Simulation summary

crystal & symmetry & method & sizes of spin moments (with spin-orbit coupling, Ti) [μB] \\
\hline
Pt$_{2}$TiAl intermetallic & Pmmm & DFT-r2SCAN & 0.53 \\